Computed values

- Sc₆CoNi₃Zn₂ [I4mm], +1.6% biaxial strain in (001), no Poisson relaxation: MACE-MPA-0 (machine-learned potential) (remark: without LO-TO splitting) highest zone-center phonon frequency 217 cm-1
- Hf₃Te₂ [I4/mmm]: HSE06+D3(BJ) (remark: without LO-TO splitting) highest zone-center phonon frequency 180 cm-1
- Mg₃GaO [Pm-3m]: HISS (remark: without LO-TO splitting) highest zone-center phonon frequency 385 cm-1
- MgPb₂I₆ [C2/m], ε = +3% along [010], all other strain components zero: r2SCAN+D3(BJ) (remark: without LO-TO splitting) highest zone-center phonon frequency 213 cm-1
- LiNa₂BN₂ [I4/mmm]: LDA (remark: without LO-TO splitting) highest zone-center phonon frequency 1748 cm-1
- AlPOS₃ [P1]: MACE-MPA-0 (machine-learned potential) (remark: without LO-TO splitting) highest zone-center phonon frequency 951 cm-1
- RbNa₂SbO₄ [I-42m], +2% (001) biaxial strain: r2SCAN+D3(BJ) (remark: without LO-TO splitting) highest zone-center phonon frequency 714 cm-1
- stannite Cu2ZnSiTe4 [I-42m], -0.75% uniaxial strain along [110]: r2SCAN (remark: without LO-TO splitting) highest zone-center phonon frequency 349 cm-1
- CdZn₄Se₄Te [R3m], -1.6% (11-20) biaxial strain: r2SCAN (remark: without LO-TO splitting) highest zone-center phonon frequency 239 cm-1
- Ga₃BP₄ [P-4m2]: PBEsol (remark: without LO-TO splitting) highest zone-center phonon frequency 636 cm-1
- PbCd2S2Se [Cmc21]: LDA (remark: without LO-TO splitting) highest zone-center phonon frequency 295 cm-1
- BaRhGa [P4/nmm], lattice fixed to that of SrRhGa: r2SCAN (remark: without LO-TO splitting) highest zone-center phonon frequency 235 cm-1
- CsYBiH [P3m1], lattice fixed to that of CsInBiH: PBEsol (remark: without LO-TO splitting) highest zone-center phonon frequency 1285 cm-1
- Pb₆HfO₈ [Fm-3m]: SevenNet-0 (machine-learned potential) (remark: without LO-TO splitting) highest zone-center phonon frequency 533 cm-1
- ZrWV₂ [Fm-3m]: MACE-MPA-0 (machine-learned potential) (remark: without LO-TO splitting) highest zone-center phonon frequency 210 cm-1
- antiperovskite La₃InO [Pm-3m], ε = +2.25% along [110], all other strain components zero: r2SCAN (remark: without LO-TO splitting) highest zone-center phonon frequency 324 cm-1